First-principles data

We ran r2SCAN+SOC on the neutral Ga vacancy (VGa) (4-fold site) in tetragonal Ga3AuBa2Ge4 [P-4m2, no. 115] (30-atom cell, from the pure elements) (remark: doubtful: it includes the strain energy of another functional's geometry) and found that its formation energy E_f is 0.04 eV.
We ran HSE06 on a (11-20)-oriented surface of rhombohedral Au3BaSi [R3m, no. 160] (10.1 Å film) and found that its calculated energy gap is 0.00 eV.
When hexagonal CuBaSi [P-6m2, no. 187] is calculated with r²SCAN, the V/N is 25.1 A^3/atom.
We ran LDA on a neutral K vacancy in K2MgSnTe4 [I-42m] (32-atom cell, from the pure elements) (remark: doubtful: it includes the strain energy of another functional's geometry) and found that its formation energy E_f is 3.14 eV.
We ran mBEEF on K substituting for Ba (KBa) in cubic Al3MnBa [Pm-3m, no. 221] (1 in 8) and found that its N(E) within ~0.4 eV of E_F is 0.396 states/eV per atom.
When the (11-20) surface of AlB2 [P6/mmm] (4.5 Å film) is calculated with vdW-DF3-opt2, the calculated energy gap is 0.00 eV.
When TaNbN2 [P-6m2] is calculated with r²SCAN, the V/N is 10.8 A^3/atom.
We ran HSE06 on La substituting for Sr (LaSr) in hexagonal RhSrAs [P63/mmc, no. 194] (1 in 8) and found that its N(E) within ~0.4 eV of E_F is 0.615 states/eV per atom.
We ran PBEsol on ScTiNi6 [P4/mmm] and found that its N(E) within ~0.4 eV of E_F is 0.802 states/eV per atom.
When trigonal Mo2W2S3Te5 [P3m1, no. 156] is calculated with SCAN+rVV10, the enthalpy of formation is -0.38 eV per atom.
We ran PBEsol+DMFT on CrFe4Rh [F-43m] and found that its calculated energy gap is 0.00 eV.
We ran PET-OMat-S (machine-learned potential) on the (110) surface of Pd8ZnIn2 [C2/m] (3.9 Å film) and found that its specific surface energy is 1.36 J/m^2.
We ran WC on Nb substituting for Ta (NbTa) (site 1 of 3) in trigonal MoTaC2 [P3, no. 143] (1 in 9) (remark: doubtful: it includes the strain energy of another functional's geometry) and found that its substitutional energy is 0.18 eV.
We ran r²SCAN on Mn2Fe2Co3 [I4/mmm] and found that its magnetization M is 2.03 μB per atom.
We ran HSE06 on the neutral Ti vacancy (VTi) (site 1 of 4) in monoclinic Al3Ti8 [C2/m, no. 12] (33-atom cell, Al-rich) (remark: doubtful: it includes the strain energy of another functional's geometry) and found that its formation energy E_f is 2.06 eV.
We ran BEEF-vdW on tetragonal Zn2SiO4 [I-42m, no. 121] and found that its calculated energy gap is 2.70 eV. Experiment gives Zn2SiO4 (willemite, R-3) a band gap of 5.4 eV.
We ran PBEsol on orthorhombic Al2Re3Mn [Amm2, no. 38] (remark: doubtful: it relaxed to a cell whose proportions differ from the given one's by over 8%) and found that its N(E) within ~0.4 eV of E_F is 0.526 states/eV per atom, its G_VRH is 137.8 GPa, its Young's modulus (Voigt–Reuss–Hill average) is 350.8 GPa, its ω_max(Γ) of the simulation cell is 357.4 cm^-1, its ΔH_mix relative to Mn2Al (I4/mmm) and Re2Al (I4/mmm) is 29.34 meV/atom and its Poisson's ratio (Hill) is 0.273.
When rhombohedral Sn2CdZnO6 [R3, no. 146] is calculated with SevenNet-0 (machine-learned potential), the G_VRH is 63.50 GPa, the Young's modulus (Voigt–Reuss–Hill average) is 168.4 GPa, the ω_max(Γ) of the simulation cell is 648.8 cm^-1, the ΔH_mix relative to CdSnO3 (R3c) and ZnSnO3 (R3c) is 11.02 meV/atom, the Poisson's ratio (Hill) is 0.326 and the polycrystalline longitudinal sound velocity is 5.995 km s⁻¹.
We ran r²SCAN on a (100) film of CaAu2GaAl (about 8 Å thick, with Mg for the outermost Al) and found that its N(E) within ~0.2 eV of E_F is 0.547 states/eV per atom.
When In substituting for Sn in SrSnF6 [R-3] (1 in 4) is calculated with r²SCAN, the length of lattice vector a is 6.149 Å, the c-axis length is 15.29 Å, the average distance from the dopant site to its 6 nearest neighbors is 2.067 Å and the relative change in volume per atom is 0.493 %.
When monoclinic HgFr4AsP [P21/m, no. 11] is calculated with HSE06, the ΔH_mix relative to Fr4HgP2 (R-3m) and Fr4HgAs2 (R-3m) is 0.395 meV/atom.
We ran MS-B86bl on a (001)-oriented surface of orthorhombic ZnTi2N [Cmcm, no. 63] (4.1 Å film) and found that its N(E) within ~0.2 eV of E_F is 0.717 states/eV per atom.
We ran r²SCAN on the neutral Se vacancy (VSe) (site 5 of 8) in monoclinic ordered Mg0.5Zn0.5Se [Cm, no. 8] (32-atom cell, from the pure elements) and found that its formation energy E_f is 3.90 eV.
We ran rev-vdW-DF2 on BiSbSTeSe [Cm] and found that its average electron effective mass is 0.37 m_e.
We ran LDA on a (010)-oriented surface of orthorhombic BiTlRbCs [Imm2, no. 44] (15.7 Å film) (remark: doubtful: it includes the strain energy of another functional's geometry) and found that its specific surface energy is 0.28 J/m^2.
When vanadium substituting for W (next to 5 S and 1 Te) in monoclinic W3S4Te2 [Cm, no. 8] (1 in 9) is calculated with r2SCAN+D3(BJ), the substitutional energy is -0.42 eV.
When a (001)-oriented surface of monoclinic ordered RhAs0.5Sb0.5 [P21/c, no. 14] (5.8 Å film) is calculated with EV93, the electron work function is 4.22 eV.
When a neutral Se-on-Sn antisite (SeSn) (site 2 of 2) in triclinic Sn3Ta2Se10 [P-1, no. 2] (30-atom cell) is calculated with HSE06+D3(BJ), the N(E) within ~0.4 eV of E_F is 0.172 states/eV per atom.
We ran r²SCAN on a neutral Au-on-Sb antisite (AuSb) in tetragonal In2Au4SbBi [I4/mmm, no. 139] (32-atom cell, from the pure elements) and found that its formation energy E_f is 0.49 eV.
We ran PBEsol on monoclinic Pd2Ba2SeS3 [Pm, no. 6] and found that its V/N is 25.4 A^3/atom.
When trigonal GaAl2In3Sb6 [P31m, no. 157] is calculated with mBJ, the average electron effective mass is 0.08 m_e.
When orthorhombic ZnBaCl4 [Pbcn, no. 60] is calculated with HSE06, the enthalpy of formation is -2.05 eV per atom.